otherwise uncovered AlAs(110), reaction SiH3* → SiH2* + H* (decomposition of an adsorbed fragment; the group's H moves to a surface Al atom that is two bonds from its site, and its Si atom bonds to a surface As atom that is three or more bonds from its site) at two bonded surface atoms (Al-SiH3 and As-H), 1.36 nm² surface cell; transition-state theory on HSE06-D3(BJ)//r2SCAN+rVV10 (remark: r2SCAN+rVV10 missed its lab check on barriers); log10 of the rate constant of crossing the barrier in s⁻¹ (400 °C) 5.4; log10 of the rate constant of crossing the barrier in s⁻¹ (550 °C) 6.5; log10 of the rate constant of crossing the barrier in s⁻¹ (700 °C) 7.3
α-cristobalite SiO2(101) slab with 4.9 single Si–OH groups per square nanometer of surface, reaction O-H* + B(OiPr)3 → O-B(OiPr)2* + iPrOH (first ligand exchange), 1.63 nm² surface cell; transition-state theory on HSE06-D3(BJ)//r2SCAN+rVV10 (remark: r2SCAN+rVV10 missed its lab check on barriers); log10 of the rate constant of crossing the barrier in s⁻¹ (from the adsorbed state, 100 °C) 0.4; log10 of the rate constant of crossing the barrier in s⁻¹ (from the adsorbed state, 200 °C) 2.8; log10 of the rate constant of crossing the barrier in s⁻¹ (from the adsorbed state, 300 °C) 4.3; log10 of the rate constant of crossing the barrier in s⁻¹ (from the adsorbed state, 400 °C) 5.4
YF3(010), ligand transfer F* + AlCl(CH3)2 → Cl* + AlF(CH3)2, which hands Cl to a top Y atom (originally bonded to 8 F), 1.66 nm² cell; transition-state theory on ωB97M-V//r2SCAN+rVV10 (remark: r2SCAN+rVV10 missed its lab check on barriers; a higher saddle may lie on the way; a lower path may exist; the products lie above the transition state); log10 of the rate constant of crossing the barrier in s⁻¹ (from the adsorbed state, 150 °C) 9.2; log10 of the rate constant of crossing the barrier in s⁻¹ (from the adsorbed state, 250 °C) 9.8; log10 of the rate constant of crossing the barrier in s⁻¹ (from the adsorbed state, 350 °C) 10.3
Ge(100)-(2×1), with one SH and one H on each dimer, and every SH on the same side of the row, reaction S-H* + TiCl4 → S-TiCl3* + HCl (first ligand exchange), 1.28 nm² cell; transition-state theory on rev-vdW-DF2//r2SCAN+rVV10 (remark: r2SCAN+rVV10 missed its lab check on barriers); log10 of the rate constant of crossing the barrier in s⁻¹ (from the adsorbed state, 300 °C) 7.3; log10 of the rate constant of crossing the barrier in s⁻¹ (from the adsorbed state, 400 °C) 8.1
LaF3 surface with (0001) orientation, ligand transfer F* + GaCl3 → Cl* + GaFCl2, which hands Cl to a top La atom (originally bonded to 9 F), surface unit cell of 1.33 nm²; transition-state theory on r2SCAN+rVV10 (remark: this method missed its lab check on barriers; a higher saddle may lie on the way; a lower path may exist; the products lie above the transition state); log10 of the rate constant of crossing the barrier in s⁻¹ (from the adsorbed state, 150 °C) -0.7; log10 of the rate constant of crossing the barrier in s⁻¹ (from the adsorbed state, 250 °C) 1.7; log10 of the rate constant of crossing the barrier in s⁻¹ (from the adsorbed state, 350 °C) 3.4
AlN(10-10), with one NH2 on each top Al and one H on each top N, reaction NH2* + H2O2 → OOH* + NH3 (surface group's replacement), 0.93 nm² cell; transition-state theory on HSE06-D3(BJ)//r2SCAN+rVV10 (remark: not checked against measurements; other bonds change too); log10 of the rate constant of crossing the barrier in s⁻¹ (from the adsorbed state, 300 °C) 4.3; log10 of the rate constant of crossing the barrier in s⁻¹ (from the adsorbed state, 400 °C) 5.4
otherwise bare Si(001)-2×1 surface with rebonded SB-type steps, reaction GeH3* → GeH2* + H* (decomposition of an adsorbed fragment; the group's H moves to a surface Si atom that is two bonds from its site, and its Ge atom bonds to a surface Si atom that is bonded to its site) at two neighbouring rebonded atoms at a step's foot (Si-GeH3 and Si-H), surface cell area 4.73 nm²; transition-state theory on HSE06-D3(BJ)//r2SCAN+rVV10 (remark: r2SCAN+rVV10 missed its lab check on barriers; a bare dimer is flat rather than buckled in some state; a spin crossing wasn't calculated; its electronic state is in doubt; the steps were kept buckled, though a level form with spins is lower in some methods); log10 of the rate constant of crossing the barrier in s⁻¹ (400 °C) 8.3; log10 of the rate constant of crossing the barrier in s⁻¹ (600 °C) 9.4; log10 of the rate constant of crossing the barrier in s⁻¹ (800 °C) 10.0; log10 of the rate constant of crossing the barrier in s⁻¹ (1000 °C) 10.4
clean monoclinic ZrO2(-111), reaction AlMe2(OiPr) → AlMe(OiPr)* + Me* (dissociative adsorption), 1.33 nm² surface cell; transition-state theory on RPBE//r2SCAN+rVV10 (remark: r2SCAN+rVV10 missed its lab check on barriers); log10 of the rate constant of crossing the barrier in s⁻¹ (from the adsorbed state, 100 °C) 1.5; log10 of the rate constant of crossing the barrier in s⁻¹ (from the adsorbed state, 200 °C) 3.8; log10 of the rate constant of crossing the barrier in s⁻¹ (from the adsorbed state, 300 °C) 5.4; log10 of the rate constant of crossing the barrier in s⁻¹ (from the adsorbed state, 400 °C) 6.5
hydroxylated α-Al2O3(0001), with 15.3 bridging OH per nm², reaction O-H* + (O)2Zr(C5H5)(NMe2)* → (O)3Zr(C5H5)* + HNMe2 (later ligand exchange; following O-H* + ZrCp(NMe2)3 → O-Zr(C5H5)(NMe2)2* + HNMe2 and then O-H* + O-Zr(C5H5)(NMe2)2* → (O)2Zr(C5H5)(NMe2)* + HNMe2; the grafted Zr is bonded to three O of the surface), 1.37 nm² cell; transition-state theory on r2SCAN+rVV10 (remark: this method missed its lab check on barriers; a higher saddle may lie on the way; the products lie above the transition state; the proton has already passed before the step; the saddle may be that of another motion; the starting fragment isn't quite the equation's); log10 of the rate constant of crossing the barrier in s⁻¹ (100 °C) 3.3; log10 of the rate constant of crossing the barrier in s⁻¹ (200 °C) 5.6; log10 of the rate constant of crossing the barrier in s⁻¹ (300 °C) 7.1; log10 of the rate constant of crossing the barrier in s⁻¹ (400 °C) 8.1
Si0.5Ge0.5(100), with OH on each dimer's Si and H on its Ge, on alternate sides of the row, etch step (*Ge)2(*GeH)Si(OH) + H2O(g) + H2O(g) → (*Ge)(*GeH)Si(OH)2 + *GeH + H2O(g) (H2O breaking the Si-Ge back bond, with a second H2O as the proton's relay), at the Si that starts bonded to O at 1.66, Ge at 2.39, Ge at 2.39 and Ge at 2.46 Å, whose 2.39 Å bond breaks, 1.22 nm² cell; transition-state theory on rev-vdW-DF2//r2SCAN+rVV10 (remark: r2SCAN+rVV10 missed its lab check on barriers; one random arrangement of the alloy); log10 of the rate constant of crossing the barrier in s⁻¹ (from the adsorbed state, 25 °C) -11.7; log10 of the rate constant of crossing the barrier in s⁻¹ (from the adsorbed state, 250 °C) -1.9; log10 of the rate constant of crossing the barrier in s⁻¹ (from the adsorbed state, 600 °C) 3.4
β-Si3N4(0001) surface with 6.0 OH groups and 6.0 NH groups per nm², etch step (*N)SiF3 + HF(g) + H2O(g) → *NH + H2O(g) + SiF4(g) (HF breaking the last Si-N back bond, with H2O as the proton's relay; once the site has reacted with 2 HF), 1.50 nm² supercell; transition-state theory on rev-vdW-DF2//r2SCAN+rVV10 (remark: r2SCAN+rVV10 missed its lab check on barriers; the adsorbed state has already changed a bond; the reference surface relaxed to a lower form; the surface is metastable, as it has a lower form); log10 of the rate constant of crossing the barrier in s⁻¹ (from the adsorbed state, 25 °C) -7.3; log10 of the rate constant of crossing the barrier in s⁻¹ (from the adsorbed state, 250 °C) 0.8; log10 of the rate constant of crossing the barrier in s⁻¹ (from the adsorbed state, 600 °C) 5.1
hydroxylated (-111) surface of monoclinic HfO2, bearing 2.3 terminal and 2.3 bridging OH groups per square nanometre, reaction O-H* + O-Sn(NMe2)3* → (O)2Sn(NMe2)2* + HNMe2 (later ligand exchange; following O-H* + Sn(NMe2)4 → O-Sn(NMe2)3* + HNMe2; the grafted Sn is bonded to two O of the surface), surface cell area 1.31 nm²; transition-state theory on r2SCAN+rVV10 (remark: this method missed its lab check on barriers; the products lie above the transition state); log10 of the rate constant of crossing the barrier in s⁻¹ (100 °C) -2.0; log10 of the rate constant of crossing the barrier in s⁻¹ (200 °C) 1.0; log10 of the rate constant of crossing the barrier in s⁻¹ (300 °C) 3.0; log10 of the rate constant of crossing the barrier in s⁻¹ (400 °C) 4.4